Calculated properties

According to r2SCANh, Ag₂Al₂TeS₃ in #5 has a ΔHf of -0.81 eV/atom.

According to r2SCAN, YCu2Al3 in P6/mmm has a vF (rms) of 7.51 10⁵ m/s.

At the r2SCAN level, Co₃Ge₂Sb in #191 shows a ΔHf of -0.09 eV/atom.

At the PBEsol level, FeCoGa₆ in #65 shows a ΔHf of -0.28 eV/atom.

At the r2SCAN+rVV10 level, BaNiO₂ in #63 shows a D_calc of 6.13 g/cm^3, an energy relative to competing phases of -68 meV atom⁻¹ and a cohesive energy (E_coh) of 5.32 eV/atom.

According to HSE06, Li₂CaLuMgAlN₄ in #7 has a calculated minimum direct band gap of 2.06 eV and a calculated band gap with SOC of 2.01 eV.

At the r2SCAN level, MgTi₂O₃(0001) in #166 shows a surface energy of 2.20 J/m2.

In experiments on Ge3N4 (P31c), the density is 5.25 g/cm³ (α). According to HSE06, Ge3N4 in P31c has a calculated minimum direct band gap of 3.88 eV, a calculated band gap with SOC of 3.83 eV, a D_calc of 5.25 g/cm^3 and an energy relative to competing phases of -87 meV atom⁻¹.